{"formula": "WAlO4", "sg": "Cmmm, #65", "case": "(100) slab, 12.7 Å film", "xc": "r2SCAN+SOC", "surface energy per unit area [J/m²]": 2.26}
{"formula": "Sr2CaPt7Al2", "sg": "R-3m, #166", "case": "Cd_Al center, 12.5% Cd", "xc": "DFT (PBEsol)", "density of states N(E) averaged over approximately EF ± 0.4 eV [states/eV per atom]": 0.423}
{"formula": "Y2PTe", "sg": "R-3m, #166", "case": "(11-20) slab, 4.1 Å film", "xc": "DFT (PBEsol)", "surface energy per unit area [J/m²]": 1.08}
{"formula": "VSnPtSe6", "sg": "Cm, #8", "case": "ultrathin sheet, 1 layer", "xc": "HSEsol", "magnetic moment per atom [μ_B/atom]": 0.11}
{"formula": "Y2Sc2CSb2", "sg": "I4/mmm, #139", "xc": "DFT (r2SCAN)", "a-axis lattice constant [Å]": 4.491, "lattice parameter c [Å]": 15.69}
{"formula": "In2GaSe2S", "sg": "P3m1, #156", "case": "neutral S_Ga center (site 1 of 2), 36-atom cell", "xc": "HSE06+D3(BJ)", "remark": "doubtful: the moment doesn't fit the electron count, so bands are partly filled on this k-mesh", "theoretical maximum bandgap in the neighbourhood of the Fermi energy [eV]": 0.959, "theoretical energy of the lowest unoccupied state relative to the highest occupied state [eV]": 0.000, "total spin moment ms of the cell [μ_B]": 0.500, "maximum local spin moment [μ_B]": 0.199}
{"formula": "Li2MgZrS4", "sg": "P2/m", "xc": "TASK", "theoretical energy band gap [eV]": 1.62}
{"formula": "D03-ordered Fe3Al", "case": "Cu_Fe center (next to 8 Fe), 1 in 24", "xc": "DFT (r2SCAN)", "density of states N(E) averaged over approximately EF ± 0.4 eV [states/eV per atom]": 0.743, "spin polarization near EF [%]": -53.82, "total spin moment ms of the cell [μ_B]": 57.09, "maximum local spin moment [μ_B]": 2.690}
{"formula": "MgInBr3", "sg": "Pnma, #62", "case": "(010) slab, 5.9 Å film", "xc": "SOGGA", "electron affinity [eV]": 2.86}
{"formula": "Ca4SnP", "sg": "P4/mmm, #123", "xc": "DFT (PBEsol)", "lowest ω_opt(Γ) (< 0 if imaginary) [cm⁻¹]": 89.52}
{"formula": "Ga2Al3N3P2", "sg": "R3m", "case": "Si substituting for P (next to 1 Al and 3 Ga), 1 in 8", "xc": "hybrid DFT (HSE06)", "remark": "doubtful: it includes the strain energy of another functional's geometry", "ΔE_sub [eV]": 1.91}
{"formula": "VCu4Ru4", "sg": "I4/mmm", "xc": "DFT (PBEsol)", "density of states N(E) averaged over approximately EF ± 0.4 eV [states/eV per atom]": 0.894}